| formula | symmetry | functional | colour CIELAB (L*) | colour CIELAB (a*) | colour CIELAB (b*) | colour CIELAB (C*) |
|---|---|---|---|---|---|---|
| ordered CaNi2Ge1.5Si0.5 | P-4m2 | DFT (r2SCAN) | 80 | 1 | 13 | 13 |
| Sr2Au4InSi3 | P-4m2 | DFT (r2SCAN) | 77 | 0.00 | 5 | 5 |
| Zr2Nb3W | R-3m | DFT (r2SCAN) | 83 | -1 | -1 | 1 |
| TiFeRhSn | F-43m | DFT (r2SCAN) | 76 | -4 | -3 | 6 |
| Y5Pd4In | P4/mmm | DFT (r2SCAN) | 75 | -1 | 10 | 10 |
| Dy2B4C | Immm | DFT (r2SCAN) | 70 | 9 | 3 | 9 |
| Pd6SnSbTe | I4mm | DFT (r2SCAN) | 84 | 1 | 4 | 4 |
| ordered La3Sn0.5Ge0.5 | P4/mmm | DFT (r2SCAN) | 82 | 1 | 6 | 6 |
| CaFeRuGe2 | I-4m2 | DFT (r2SCAN) | 74 | -1 | 2 | 2 |
| ordered Cu2In0.5Ga0.5 | C2/m | DFT (r2SCAN) | 82 | -1 | 0.00 | 1 |
| VNiRuGa | I-4m2 | DFT (r2SCAN) | 83 | -2 | 1 | 2 |
| TiMnFeGa | F-43m | DFT (r2SCAN) | 75 | 6 | 1 | 7 |
| PdPtAuSn | I-4m2 | DFT (r2SCAN) | 75 | -1 | 1 | 1 |
| Sc6CuSb2 | P-62m | DFT (r2SCAN) | 69 | 3 | 4 | 5 |
| UCoAl4 | P-62m | DFT (r2SCAN) | 80 | 1 | 4 | 4 |
| Cu5SnGe | P4/mmm | DFT (r2SCAN) | 73 | 7 | -2 | 7 |